Calculated properties

| formula | space group | system | theory | result |
|---|---|---|---|---|
| ZrSnCl6 | R-3 | - | DFT-HSE06 | theoretical band gap 3.23 eV |
| AlSrCsI6 | P312 | - | rSCAN | theoretical smallest valence-to-conduction band gap at the same k-point 2.878 eV |
| In2Ga4As3Sb3 | P3m1 | - | PET-OMat-S (machine-learned potential) | c44 24.10 GPa; ν_H 0.256; Vickers hardness predicted by an empirical model 4.162 GPa; polycrystalline longitudinal sound velocity 3.990 km/s; polycrystalline transverse sound velocity 2.287 km/s; Θ_D (elastic) 246.6 K |
| LaFBr2 | P63/mmc | uniaxial [11-20] strain of +1.5% | r²SCAN+rVV10 | atomic volume 26.9 Å³ per atom |
| VB3 | C2/m | - | BEEF-vdW | theoretical band gap 0.00 eV |
| MgGa5O8 | F-43m | - | HISS | atomic volume 10.5 Å³ per atom |
| digallium tritelluride | I41md | (001) biaxial strain, ε = -0.75% | optPBE-vdW | atomic volume 36.2 Å³ per atom |
| Ag2RuSc3 | P4/mmm | - | PET-OMat-S (machine-learned potential) | compression modulus 92 GPa |
| MgCdHg3S5 | R3m | -3% biaxial strain in the (10-10) plane | DFT-r2SCAN | theoretical smallest valence-to-conduction band gap at the same k-point 0.447 eV |
| HfRuIrAl | F-43m | - | DFT-HSE06 | E_f -1.24 eV per atom |
| HgTeSeS | C2/m | - | HSE06+D3 | theoretical band gap 1.13 eV |
| NbSnPtS6 | P3m1 | - | rVV10 | E_f -0.67 eV per atom |
| AlGaIn2P3Sb | Cm | (001) biaxial strain, ε = +1% | DFT-HSE06 | atomic volume 25.2 Å³ per atom |
| CuPtCo | Imm2 | - | OFR2 | total magnetic moment per atom 0.73 μB/atom |
| AlInPAs | Pmm2 | (001) biaxial strain, ε = +2% | DFT-PBEsol | total energy per atom referenced to zero strain 5.509 meV per atom; mean in-plane stress σ_∥ (positive = tensile) 1.822 GPa |
| IrY2Si | Amm2 | - | HISS | theoretical band gap 0.00 eV |